Computed values

Within DFT-r2SCAN, Sc2Cu2Sn(110) surface [Cmmm] (3.9 Å film) is found to have a ⟨d_NN⟩ of 2.672 angstrom, a film thickness (nucleus to nucleus) of 2.158 angstrom and a minimum interatomic distance of 2.654 angstrom.